DFT results

Compound & Space group & Functional & Result \\
\hline
ScTi3Ni4 & R-3m & r2SCAN & Ti–Ni nearest-neighbor distance 2.36 Å; Sc–Ni nearest-neighbor distance 2.77 Å \\
NiCdKCl$_{6}$ & C2 & r²SCAN+U+rVV10 shifted to the HSE06 gap & static refractive index n(0) 2.01; high-frequency dielectric constant 4.04; refractive index at 589 nm 1.73; optical birefringence (λ → ∞) 0.447; birefringence at 589 nm 0.476; direct optical absorption onset E$_{onset}$ at 1 μm⁻¹ 1.53 eV \\
Co$_{3}$Fe & Pm$\bar{3}$m & r2SCAN & Re ε$_{r}$ at 633 nm wavelength -10; imaginary part of the dielectric function at 633 nm 23 \\
Zn$_{6}$Au$_{3}$Ag & P2$_{1}$/m & r2SCAN & density of states at the Fermi level with spin-orbit coupling 0.24 per eV per atom \\
MgMn$_{3}$O$_{13}$P$_{3}$ & P2$_{1}$/m & r²SCAN+U shifted to the HSE06 gap & direct optical absorption onset E$_{onset}$ at 1 μm⁻¹ 3.04 eV; computed absorption edge offset above E$_{g}$ 0.11 eV; direct optical absorption onset E$_{onset}$ at 10 μm⁻¹ 3.74 eV; direct-transition absorption coefficient α(589 nm) 0.00 per μm; η$_{max}$ of an ideal 0.5 μm thick solar cell (direct transitions only) 4.3 % \\
LaSF & P4/nmm & r2SCAN & electron effective mass m* 0.49 m_0 \\
Al$_{5}$Ag$_{4}$La$_{2}$ & Immm & r2SCAN & width of the hyperbolic region 0.00 eV; average interband ε₂ between 800 and 2500 nm 40 \\
GaIn$_{3}$Pd$_{4}$Sr$_{2}$ & P$\bar{4}$m2 & r2SCAN & ⟨V$_{Bader}$⟩(Sr) 19.8 Å³; ⟨V$_{Bader}$⟩(Pd) 25.2 Å³; ⟨V$_{Bader}$⟩(In) 22.4 Å³; ⟨V$_{Bader}$⟩(Ga) 19.9 Å³ \\